Compound; Symmetry; System; Functional; Remark; Result
InGaZnO4; P2/m; N(O)–Sn(Ga) center, Ga and Zn ordered in rows, charge +1, spin 1/2, on the O site with 2 Ga and 2 Zn at a mean 2.03 Å, about C1 symmetry, nucleus: Zn with 3 O at 1.95 to 1.99 Å and 1 N at 1.98 Å, 1.98 Å from the atom with the most spin; r²SCAN on HSE06 geometries; -; "eQV_zz/h (⁶⁷Zn) 8.86 MHz; net unpaired spin inside the atomic Voronoi polyhedron 0.008 electrons"
anatase TiO2; I41/amd; Al(Ti)–N(O) center, in its lowest form at each charge; DD-r²SCAN; not checked against measurements; "charge-state +4 relaxation volume, Fermi level pinned to the valence band edge 15.9 Å³; relaxation volume ΔV_rel of the +4 charge state, Fermi energy at the conduction band edge 15.0 Å³; dE_f/dε_∥ ((001) biaxial strain, tension positive, charge state +4, EF = E_VBM) -94 meV/%; strain derivative of the defect formation energy for uniaxial stress along [100] (tensile strain positive), charge state +4, EF at the VBM, minimum over defect orientations -95 meV/%; upper limit over orientations of the formation energy vs. tensile strain slope, uniaxial stress along [100], charge +4, Fermi energy at the valence band edge 20 meV/%"
cubic diamond (C); -; Br(C) center, charge +1, no free-carrier scattering, 1e20 defects/cm³; PBEsol (partly with r²SCAN force constants) + T-matrix and Boltzmann transport; "the same calculation in r2SCAN missed its lab check on dopants that give free carriers; from a small supercell, whose images affect the defect strongly; the force constants are rough"; "κL (300 K, defect mass perturbation only) 589 W/m-K; lattice thermal conductivity at 300 K with defect scattering from force-constant changes only 576 W/m-K"
methylated amorphous SiO2 (a model of SiOCH), with 2.8 Si-CH3 and 1.4 OH per nm²; -; "(ethylcyclopentadienyl)(pyrrolyl)ruthenium adsorbed on a full inhibitor layer of acetic acid (bound by AcOH + OH* → C2H3O2* + H2O; 0.7 per nm²), 1.45 nm² cell"; transition-state theory on ωB97M-V//r²SCAN+rVV10; "not checked against measurements; one patch of a glass that a learned potential made; the slab may have a lower form; with estimated vibrations"; "Arrhenius Ea for molecular desorption at 250 °C 0.62 eV; decadic logarithm of the molecular desorption rate constant in s⁻¹ at 150 °C 10.5; decadic logarithm of the molecular desorption rate constant in s⁻¹ at 250 °C 11.9; decadic logarithm of the molecular desorption rate constant in s⁻¹ at 350 °C 12.9"